Calculated properties

Compound  Space group  Theory  Bulk modulus K [GPa]
K2NaAg3(CN)6  P-31m, no. 162  r2SCAN  19